Crystal	System	Functional	Remark	Oxygen 1s core-level binding energy minus its mean value in the film without defects [eV]
amorphous In-Zn-O with In:Zn = 5:1	O atom (neighbours Zn at 2.00 Å (which has 4 O), In at 2.06 Å (4 O), In at 2.18 Å (6 O), In at 2.33 Å (6 O); 3.22 Å from the defect) at an O vacancy (charge 0; the missing O was bonded to 3 In and 1 Zn; nearest metals In at 1.8 Å, Zn at 2.4 Å, In at 2.6 Å, In at 2.7 Å and In at 3.0 Å)	LAK ΔSCF on r²SCAN geometries	not checked against measurements; a learned potential made the glass; it may ionize in a larger cell	0.48